amorphous Al$_2$O$_3$ with 7.2 OH groups/nm², surface Al atom (bonded to 5 O; 2.0 Å below the adsorbate-free surface's top heavy atom) beside reacted Ta(NMe2)5 (turned into C10H31N5Ta (with H from the slab, on O)), coverage 0.45 per nm²; PBEsol ΔSCF on r2SCAN+rVV10 geometries (remark: its lab check passed, but had no case like this; one small patch, and a learned potential made the glass; the surface is metastable, as it has a lower form; its calibration, in a metal, may not carry over; other products may be lower); core-level Al 2p3/2 binding energy (from the vacuum level of the adsorbate-free surface, calibrated to one measured line): 79.34 eV
amorphous InGaZnO4 of low density (5.53 g/cm³), Ga atom (bonded to 4 O; 3.30 Å from the defect) at an O vacancy holding two H (charge 0; as two H on metals; the missing O was bonded to 4 In; nearest metals In at 2.1 Å, In at 2.3 Å, In at 2.3 Å, In at 2.5 Å and Zn at 3.5 Å); HSE06 on r2SCAN geometries (remark: such values missed their lab check; a learned potential made the glass; the structure isn't a minimum in HSE06); quadrupole coupling C_Q of ⁷¹Ga: 19.4 MHz
In-Ga-Zn oxide (amorphous, 2:3:1 metal atomic ratio), Ga atom (bonded to 5 O; 3.61 Å from the defect) at an O vacancy holding one H (charge +1; as H on metal; the missing O was bonded to 2 In and 1 Ga; nearest metals Ga at 1.7 Å, In at 2.1 Å, In at 3.3 Å, In at 3.5 Å and Ga at 3.6 Å); LAK on r2SCAN geometries (remark: such values missed their lab check; a learned potential made the glass); quadrupole coupling C_Q of ⁷¹Ga: 21.5 MHz
In-Ga-Zn oxide (amorphous, 3:2:1 metal atomic ratio), Ga atom (bonded to 4 O; 3.85 Å from the defect) at interstitial H (charge +1; as a hydroxyl; nearest metals In at 2.6 Å, Ga at 2.6 Å, In at 2.8 Å, In at 3.1 Å and In at 3.1 Å); HSE06 on r2SCAN geometries (remark: such values missed their lab check; a learned potential made the glass; includes a lasting rearrangement of the glass); quadrupole coupling C_Q of ⁷¹Ga: 32.8 MHz
gaseous SrBr2⁺, doublet, cation of: strontium dibromide; ωB97X-D3(BJ); Sr-Br distance (center to ligand): 2.760 Å; Br-Sr-Br angle: 63 degrees
polar orthorhombic (Pca21) Hf$_{0.5}$Zr$_{0.5}$O$_2$ with Ti on 6.25% of the cation sites, (001) film at -1% biaxial strain, one quasi-random Hf15Zr15Ti2O64 cell, uniform polarization reversal through the tetragonal structure; HSE06 on r2SCAN+rVV10 geometries (remark: not checked against measurements); switching barrier: 60.6 meV per formula unit
gas-phase reaction SiH2(NHtBu)2 + H2O → SiH(NHtBu)2(OH) + H2; transition-state theory on r2SCAN-D4//PBE0-D3(BJ) (remark: not checked against measurements; the barrier from the reactants' complex may be much higher); log10 of the rate per molecule in s⁻¹ under 100 Pa of the co-reactant (200 °C): -10.1; log10 of the rate per molecule in s⁻¹ under 100 Pa of the co-reactant (300 °C): -8.0; log10 of the rate per molecule in s⁻¹ under 100 Pa of the co-reactant (400 °C): -6.5
aqueous reaction of water with the SiO$_2$ model cluster Si(OH)$_3$-OSi(OH)$_3$ that breaks the Si–O bond, 1 further explicit water, in pure water, associative path; PBE0-D3(BJ)/SMD//B3LYP-D4 (remark: this method missed its lab check); Gibbs energy barrier at 25 °C (largest rise from the reactants or any minimum reached first): 106.3 kJ/mol; log10 of the Eyring rate per bond in s⁻¹ (25 °C, in pure water): -5.8
fourth intermediate in the aqueous cleavage of the Si-N bond of Si(NH2)F2-NH2 (a cluster model of silicon nitride) by HF with H3O⁺, 3 further explicit waters, etchant at 1 mol/L, its parts already together, associative path; at this point: adduct; B3LYP-D4/C-PCM; Si-N distance (bond to the leaving group): 1.920 Å; Si-O distance (new bond): 1.826 Å; angle between the new bond and the bond to the leaving group: 90 degrees
In-Ga-Zn oxide (amorphous, 5:1:6 metal atomic ratio), Ga atom (bonded to 4 O at 1.85 to 1.90 Å), defect-free, quenched sample 4; HSE06 on r2SCAN geometries (remark: such values missed their lab check; a learned potential made the glass); quadrupole coupling C_Q of ⁷¹Ga: 16.4 MHz
gas-phase oxidative addition MoCp2 + Si2H6 → Mo(SiH3)2Cp2; transition-state theory with Eckart tunneling on PBE0-D3(BJ)//ωB97X-D3(BJ) (remark: the same calculation in ωB97M-V missed its lab check on rates; needs a change of spin, so may be far slower; may be far slower at low pressure; a path in another spin may be far faster); log10 of the rate constant in cm³ molecule⁻¹ s⁻¹ (100 °C, triplet path, high-pressure limit): -19.7; log10 of the rate constant in cm³ molecule⁻¹ s⁻¹ (200 °C, triplet path, high-pressure limit): -18.6; log10 of the rate constant in cm³ molecule⁻¹ s⁻¹ (300 °C, triplet path, high-pressure limit): -17.9; log10 of the rate constant in cm³ molecule⁻¹ s⁻¹ (400 °C, triplet path, high-pressure limit): -17.3
CH$_3$CC on the Sc/Si-terminated ScSi(010) surface (c < a < b setting); r2SCAN+rVV10//rev-vdW-DF2 (remark: the same calculation in rev-vdW-DF2 missed its lab check); formation energy (against CH4(g) and H2(g)): 3.87 eV
In-doped wurtzite GaN with In on 16.7% of cation sites, (0001) film at -2% biaxial strain, one quasi-random Ga40In8N48 cell; LDA (remark: not checked against measurements); electromechanical coupling kt²: 1.1 %
aqueous cleavage of the Si-Cl bond of Si(SiH3)3-Cl (a cluster model of silicon after a halogen's etch) by water (helped by NH4⁺), 3 further explicit waters, etchant at 1 mol/L, direct path with no adduct; PBE0-D3(BJ)/SMD//B3LYP-D4 (remark: this method missed its lab check); Gibbs energy of the reactant complex relative to the separated reactants (25 °C): 30.9 kJ/mol; Gibbs energy of the transition state relative to the separated reactants (Si-O forms, Si-Cl breaks and H transfer, 25 °C): 46.1 kJ/mol; Gibbs energy of the product complex relative to the separated reactants (25 °C): 11.1 kJ/mol
H interstitial near the interface of coherent Si$_{0.5}$Ge$_{0.5}$ on Si(001), 1.4 Å into the Si0.5Ge0.5 from interface 1, bonded to 1 Ge + 1 Si at charge +1, bonded to 1 Si at charge -1; TASK (remark: one site in one model; a metastable level in HSE06; its depth differs with its charge; the same calculation in HSE06 missed its lab check); transition level above valence band of Si0.5Ge0.5 (+1/0): 0.32 eV
single Cu adatom at an Mn-substituted B-type step of Cu(111), with every second edge atom replaced by Mn; transition-state theory on r2SCAN+rVV10 with PBEsol's prefactor (remark: this method missed its lab check on barriers; the added element's arrangement is assumed; the prefactor is assumed, and may be tenfold off; only a scale, as the barrier is under 3 kT); rate per path of descending the step by exchange (250 °C): 1.3e+11 s⁻¹; rate per path of descending the step by exchange (400 °C): 2.3e+11 s⁻¹
diamond cubic Si, Zn$_{Si}$–C$_{i}$ complex, charge -1, spin 1/2, about C2v symmetry, nucleus: Zn with 1 C at 1.94 Å and 2 Si at 2.29 Å, part of the defect, 1.94 Å from the atom with the most spin; DD-PBE0 on HSE06 geometries (remark: a lower, rearranged state exists; the isotropic part lacks core polarization); isotropic ⁶⁷Zn hyperfine coupling a: -17.7 MHz; axial ⁶⁷Zn hyperfine coupling b (A∥ = a + 2b): -2.39 MHz
reaction Co(CO)3(NO)* → Co(CO)3* + NO* on Si-terminated CoSi2(111) precovered with 3.6 CO per nm², 1.12 nm² cell; r2SCAN+rVV10//rev-vdW-DF2 (remark: the same calculation in rev-vdW-DF2 missed its lab check on clean surfaces' barriers; the path may rise further; only an estimate, as no saddle converged); activation barrier from the adsorbed reactant: 0.94 eV; energy of the transition state relative to the gas-phase reactant: 0.43 eV
unsaturated bond on a Ga atom bonded to three N atoms, close to the interface of Si$_3$N$_4$ on the polar faces of GaN, 0.6 Å into the GaN from interface 1, the Ga face, (0001), of GaN against Si3N4; r2SCAN (remark: one site in one model; the same calculation in HSE06 failed its lab check on Si and SiC); transition level above valence band of GaN (+1/0): 1.88 eV
cyclo[CH(SiI)CHCHCHCH](ad) → C5H5(ad) + SiI(ad) step on the Si termination of hexagonal MoSi$_2$(10$\bar{1}$1); r2SCAN+rVV10//rev-vdW-DF2 (remark: the same calculation in rev-vdW-DF2 missed its lab check; the surface itself rearranges); activation barrier from the adsorbed reactant: 1.10 eV
a single Ru adatom on W(110) with Co in a quarter of its top layer; transition-state theory on RPBE with PBEsol's prefactor (remark: not checked against measurements; the added element's arrangement is assumed); rate per path of hopping in the easiest direction (25 °C): 0.0047 s⁻¹; rate per path of hopping in the easiest direction (100 °C): 4.2 s⁻¹; rate per path of hopping in the easiest direction (250 °C): 9900 s⁻¹; rate per path of hopping in the easiest direction (400 °C): 730000 s⁻¹
N-decorated O vacancy near the interface of amorphous HfO$_2$ on amorphous In$_2$O$_3$, 5.4 Å into the amorphous HfO2 from interface 1; HISS (remark: one site in one model; a nearby site is lower; a lower state of another sort isn't counted; a lower structure may be missing; the defect moves or rebonds away from this site; an unsure charge correction; not checked against measurements); passivation reaction energy (negative if exothermic) exchanging atoms with N2 molecules (Fermi level at mid-gap of amorphous In2O3): 0.29 eV; passivation reaction energy (negative if exothermic) from NH3, releasing 3/2 H2 (Fermi level at mid-gap of amorphous In2O3): 1.51 eV
homogeneous gas reaction in which WOCl$_4$ and SiH(CH$_3$)$_3$ swap ligands to yield WH(O)Cl$_3$ and SiCl(CH$_3$)$_3$; r2SCAN-D4//ωB97X-D3(BJ) (remark: not checked against measurements); activation enthalpy at 298 K (from separated reactants, singlet path): 54.0 kJ/mol
the reaction Si3H8* + Br* → SiH3SiH2SiH2* + HBr* on Si-terminated tetragonal WSi2(112); rev-vdW-DF2 (remark: not checked against measurements); reaction energy (each species adsorbed separately): 0.61 eV